Simulation summary

formula	space group	system	method	remark	highest phonon wavenumber at q = 0 (without LO–TO splitting) [cm^-1]
HfS2	-	2D slab	PET-OMat-S (machine-learned potential)	without LO-TO splitting	314
Ni2AuSb	Fm-3m	-	MACE-MPA-0 (machine-learned potential)	without LO-TO splitting	138